DFT results

With r2SCAN, we obtain for an O atom (bonded to 1 In, 2 Ga and 1 Zn; to 2 Ga and 1 Zn without the defect; 2.99 Å from the defect) at an O vacancy (charge 0; the missing O was bonded to 2 In and 1 Zn; nearest metals In at 1.6 Å, In at 1.7 Å, Zn at 2.2 Å, Ga at 3.2 Å and Zn at 3.3 Å) in InGaZnO4 in a low-density amorphous state at 5.24 g/cm³ (remark: such values missed their lab check; a learned potential made the glass) a quadrupole coupling C_Q of ¹⁷O of 3.25 MHz and a field-gradient asymmetry η of 0.60. Calculations on gaseous Ge(OEt)4 (name: tetraethoxygermane) with binary-encounter-Bethe (BEB) theory on Hartree-Fock orbitals with an ωB97M-V threshold (remark: not checked against measurements) yield a peak total electron-impact ionization cross section of 29.8 Å² and an electron energy at the peak of the ionization cross section of 82 eV. With RPBE, we obtain for the Σ21 (111) twist grain boundary in fcc Cu (remark: the same calculation in r2SCAN missed its lab check) a grain boundary energy of 0.332 J/m². With r2SCAN, we obtain for wurtzite GaN with Ca on 16.7% of the cation sites and Ti on 16.7% of the cation sites (stress-free, one quasi-random Ga32Ca8Ti8N48 cell) (remark: the same calculation in HSE06 missed its lab check) a calculated band gap (counting any defect levels) of 1.74 eV. With transition-state theory on r²SCAN+rVV10, we obtain for MoO2Cl2 adsorbed on a full inhibitor layer of acetylacetone (enol) (bound by Hacac → C5H7O2* + ½ H2; 3.3 per nm²), less one molecule per cell, on Mo(110) (clean surface) (in-plane cell area 1.54 nm²) (remark: not checked against measurements; with estimated vibrations) a Arrhenius activation energy of molecular desorption (400 °C) of 3.18 eV, a log10 of the prefactor of molecular desorption in s⁻¹ (400 °C) of 18.2, a log10 of the rate constant of molecular desorption in s⁻¹ (250 °C) of -12.5, a log10 of the rate constant of molecular desorption in s⁻¹ (400 °C) of -5.7 and a log10 of the rate constant of molecular desorption in s⁻¹ (550 °C) of -1.3. Calculations on a C atom (bonded to 2 H, O and C; one of 4 alike) of gaseous tetraethoxygermane (Ge(OEt)4) (free molecule) with RPBE ΔSCF on r²SCAN+rVV10 geometries yield a core-level C 1s binding energy (from the vacuum level, calibrated to one measured line) of 291.79 eV and a core-level C 1s binding-energy shift (relative to C bonded to 4 H in gaseous CH4) of 0.95 eV. With PBEsol on rescaled r²SCAN geometries, we obtain for a free-standing 0.7 nm thick (110) film of Ta [Im-3m] (3 atomic layers, with 6.5 Cl atoms/nm² adsorbed in an ordered layer on the top face) (remark: this method missed its lab check on elements' work functions) a work function (mean of the top and bottom faces) of 4.49 eV. Calculations on As on Si's site next to N on O's site in α-quartz SiO2 [P3221] (in its lowest form at each charge) with HSE06 (remark: not checked against measurements) yield a transition level above valence band (+1/0) of 1.57 eV, a pressure coefficient of the transition level's height above the valence band (+1/0) of 30 meV/GPa and a pressure coefficient of the transition level's depth below the conduction band (+1/0) of 75 meV/GPa. Calculations on tetragonal LaRu2Ge2 [I4/mmm] (crystal structure from r2SCAN) with r2SCAN yield a product ρλ of resistivity and mean free path (constant mean free path, along a) of 26.7 ×10⁻¹⁶ Ω m², a product ρλ of resistivity and mean free path (constant mean free path, along c) of 10.6 ×10⁻¹⁶ Ω m² and a product ρλ of resistivity and mean free path (constant mean free path, from the conductivity's mean over directions) of 17.7 ×10⁻¹⁶ Ω m². With r²SCAN on HSE06 geometries, we obtain for a Ga self-interstitial in β-gallium oxide [C2/m] (charge +2, spin 1/2, about Cs symmetry, nucleus: O with 4 Ga at 1.90 to 2.17 Å, 2.93 Å from the atom with the most spin) (remark: this charge is never the stable one) a quadrupole coupling eQVzz/h of ¹⁷O of -2.52 MHz and a net spin on the atom (in its Voronoi cell) of 0.067 electrons. Calculations on the reaction C6H11O* + H2 → C6H12O + H* at a full inhibitor layer of 3-hexyne (bound by hexyne + H* → C6H11*; 2.7 per nm²) on amorphous TiO2 with 4.1 OH per nm² (1.46 nm² cell) with r²SCAN+rVV10 (remark: one patch of a glass that a learned potential made) yield a H-O distance at the transition state (a bond that the reaction forms) of 1.15 Å, a H-Ti distance at the transition state (a bond that the reaction forms) of 1.87 Å, a H-H distance at the transition state (a bond that the reaction breaks) of 1.10 Å, a O-Ti distance at the transition state (a bond that the reaction breaks) of 2.10 Å, a lower bound on the transition state's imaginary frequency of 857 cm-1 and a zero-point correction to the transition-state energy (relative to the separated reactants) of 0.11 eV. With r2SCAN, we obtain for an O atom (bonded to 4 In; 3.00 Å from the defect) at interstitial H (charge +1; as a hydroxyl; nearest metals In at 2.4 Å, In at 2.6 Å, In at 2.7 Å, In at 2.7 Å and Ga at 2.9 Å) in amorphous InGaO_x (In/Ga = 2/1) (remark: such values missed their lab check; a learned potential made the glass) a quadrupole coupling C_Q of ¹⁷O of 2.84 MHz and a field-gradient asymmetry η of 0.57. Calculations on a pair of neutral In atoms in vacuum (lowest state found, referenced to the free atoms) with scalar-relativistic ωB97M-V (remark: not checked against measurements) yield an interaction energy (1.4 Å apart) of 49.35 eV, an interaction energy (1.5 Å apart) of 32.20 eV, an interaction energy (1.6 Å apart) of 21.07 eV, an interaction energy (1.8 Å apart) of 8.851 eV, an interaction energy (2 Å apart) of 3.335 eV and an interaction energy (2.2 Å apart) of 0.801 eV. With B2GP-PLYP-D3(BJ)//ωB97X-D3(BJ), we obtain for the gas-phase EI fragmentation pathway BI2 + e⁻ → BI + I⁺ + 2e⁻ (remark: not checked against measurements) a thermochemical threshold energy at 0 K of 12.52 eV. With LC-ωPBE-D3(BJ)/SMD//B3LYP-D4, we obtain for aqueous Sn-O scission with HF2⁻ as the etching species (Sn(OH)3-OSn(OH)3 cluster for SnO2) (no further explicit waters, etchant at 1 mol/L, a path on which the metal first binds the new group) (remark: this method missed its lab check; includes the metal's uptake of water; the metal may hold too few waters; with so few waters the separated reactants lie too high, so the etchant seems too reactive; forms with a further bridge, which can be much lower, were left out) a Gibbs energy of the reactant complex relative to the separated reactants (25 °C) of -8.5 kJ/mol, a Gibbs energy of the first transition state relative to the separated reactants (Sn-F forms and H transfer, 25 °C) of -1.7 kJ/mol, a Gibbs energy of the intermediate relative to the separated reactants (with the bond whole and a new group other than water on the metal, 25 °C) of -54.5 kJ/mol, a Gibbs energy of the second transition state relative to the separated reactants (Sn-O breaks and H transfer, 25 °C) of 21.9 kJ/mol and a Gibbs energy of the product complex relative to the separated reactants (25 °C) of -66.6 kJ/mol. Calculations on an isolated neutral He–Ti atom pair (lowest state found, referenced to the free atoms) with scalar-relativistic CCSD(T) (remark: not checked against measurements) yield an interaction energy (1.2 Å apart) of 6.005 eV, an interaction energy (1.3 Å apart) of 3.951 eV, an interaction energy (1.4 Å apart) of 2.664 eV, an interaction energy (1.5 Å apart) of 1.872 eV, an interaction energy (1.6 Å apart) of 1.389 eV and an interaction energy (1.8 Å apart) of 0.910 eV. Calculations on an O atom (bonded to 1 In and 2 Ga; to 2 In and 2 Ga without the defect; 2.89 Å from the defect) at an O vacancy (charge +2; the missing O was bonded to 2 In, 1 Ga and 1 Zn; nearest metals In at 2.1 Å, Ga at 2.2 Å, Zn at 2.5 Å, Zn at 3.6 Å and In at 3.6 Å) in amorphous In-Ga-Zn oxide (In:Ga:Zn = 1:3:2) with r2SCAN (remark: such values missed their lab check; a learned potential made the glass) yield a quadrupole coupling C_Q of ¹⁷O of 6.66 MHz and a field-gradient asymmetry η of 0.36. With transition-state theory on r²SCAN+rVV10 (no better than guessing on published processes), we obtain for the initial uptake of bis(ethylbenzene)molybdenum after the inhibitor (dimethylamino)trimethylsilane (100 Pa; a layer with a one-molecule gap in each cell wherever it stays) on bare molybdenum(110) versus amorphous SiO2, OH coverage 4.1 nm⁻² (10 Pa precursor partial pressure) (remark: this method missed its lab check on sticking probabilities; first steps on ideal surfaces, not a film's selectivity; one patch of a glass that a learned potential made; the slab has a lower form; this approach missed its lab check on selectivity; uptake on Mo(110) may be too high; uptake on SiO2 is rough) a log10 of the uptake rate on Mo(110) over that on SiO2 (150 °C) of 26.4 and a log10 of the uptake rate on Mo(110) over that on SiO2 (250 °C) of 22.5. With r²SCAN with spin–orbit coupling + Boltzmann transport with a constant mean free path, we obtain for trigonal Pd13Tl9 [P-3m1] (crystal structure from r2SCAN) (remark: the same calculation in r2SCAN missed its lab check) an apparent carrier density from the size of the mean Hall coefficient at 295 K of 2.97 ×10²² cm⁻³ and a Hall mobility at 295 K per nm of mean free path of 0.783 cm²/(V s). Calculations on a C atom (bonded to H and 2 C; one of 4 alike) of intact adsorbed benzotriazole on Ir(111) with one fcc-bound O atom per four top-layer Ir atoms (2×2 periodicity) (areal coverage of 0.98 per square nanometer) with PBEsol ΔSCF on r²SCAN+rVV10 geometries (remark: its lab check passed, but had no case like this; a charge-transfer final state, so the main line may lie higher) yield a core-level C 1s binding energy (from the Fermi level, calibrated to one measured line) of 284.44 eV. With r²SCAN on HSE06 geometries, we obtain for a vacancy–O defect pair (V_{Ge}–O_{i}) in diamond-cubic germanium (at the measured lattice, charge -1, spin 1/2, about Cs symmetry, nucleus: Ge with 3 Ge at 2.46 to 2.55 Å, with the most spin) (remark: probably depends on the cell's size; sensitive to the k-mesh; the isotropic part lacks core polarization) an isotropic ⁷³Ge hyperfine coupling a of -210 MHz and an axial ⁷³Ge hyperfine coupling b (A∥ = a + 2b) of -7.78 MHz. Calculations on the dissociation of adsorbed H2 to 2 adsorbed H atoms on the Si termination of tetragonal MoSi2(112) with optB88-vdW//rev-vdW-DF2 (remark: the same calculation in rev-vdW-DF2 missed its lab check) yield an activation barrier from the adsorbed reactant of 0.76 eV and an energy of the transition state relative to the gas-phase reactant of 0.69 eV. With HSE06, we obtain for a substitutional Os impurity in cubic C (carbon) [Fd-3m] (total magnetization (μB): 0 for q = 0, 1 for q = -1) a mass-weighted displacement ΔQ between the charge states (0/-1) of 1.98 amu^½ Å and a largest displacement of an atom between the charge states (0/-1) of 0.13 Å. Calculations on a C atom (in C9H24HfN3; bonded to 3 H and N; one of 3 alike) of the adsorbed product of the step Si-H* + Hf(NEtMe)4 → Si-Hf(NEtMe)3* + HNEtMe on H:Si0.5Ge0.5(100)-(2×1) with both atoms of every dimer singly H-terminated (areal coverage of 0.82 per square nanometer) with r²SCAN+rVV10 (remark: one random arrangement of the alloy; the product may have lower forms) yield a bond length C-H of 1.10 Å, a bond length C-N of 1.45 Å and a height above the adsorbate-free surface's top heavy atom of 2.1 Å.